DFT results

r²SCAN run on wurtzite zinc oxide, Au_Zn center, charge +1, atom: Zn with 3 O at 1.90 Å, 5.4 Å from the defect finished: Zn Bader charge q (ground state) = 1.23 e, defect-induced change in the Bader charge on zinc = -0.04 e